Computed values

With r²SCAN, we obtain for Ga3In3Sb2P4 [Cm, #8] a shortest Sb–neighbor distance in the first coordination shell of 2.602 Å and a maximum first-shell bond length around antimony of 2.816 Å.